formula; symmetry; method; result
Al₂CuHf₆; P6̄2m, #189; DFT (r2SCAN); average volume per atom 20 Å^3/atom
Ca4IrSn; C2/c; DFT (r2SCAN); "average volume of calcium atoms by Bader partitioning 17.7 Å3; average volume of iridium atoms by Bader partitioning 40.8 Å3; average volume of tin atoms by Bader partitioning 66.6 Å3"
GaTaO₄ (gallium tantalate); C2/m, #12; DFT (r2SCAN); "shear modulus 71.2 GPa; modulus of elasticity 191 GPa; Poisson ratio (ν) 0.34; volumetric mass density 7.01 g/cm^3; inverse volume compressibility 197 GPa; universal anisotropy 0.37"
CoPd₃Y₄; Pmm2, #25; DFT (r2SCAN); net spin moment 0.0 μB/atom